Compound  Space group  Case  Functional  Remark  Vertical emission energy for radiative electron capture at charge state 0 [eV]  E_opt (vertical), electron photoionization to the conduction band from charge -1 [eV]  Vertical luminescence energy for valence-band hole capture, initial defect charge -1 [eV]  Vertical absorption energy for exciting a valence band electron to the defect at charge 0 [eV]
wurtzite BeO  P63mc  interstitial H, net spin 1 μB at charge 0 and 0 μB at charge -1  r2SCAN  one charge is never the lowest (negative U); such energies were too low in their lab check  2.04  6.82  1.74  6.52